Computed values

* thermal atomic layer deposition of MoSi2 from MoOCl4 followed by SiH4 and then H2 on the Mo/Si-terminated (110) surface of tetragonal MoSi2, doses: 10 Pa for 2 s then 100 Pa for 10 s then 100 Pa for 10 s, with 5 s purges: a mean-field microkinetic model on rev-vdW-DF2 (worse than guessing on published processes) (remark: this model missed its lab check; some by-products' volatility is assumed; by-products leave only because the model's crowding weakens their binding; self-limited growth; the amount may depend on the film's assumed reach) net Mo growth per cycle (400 °C) 2.0 atoms/nm², net Si growth per cycle (400 °C) 4.0 atoms/nm²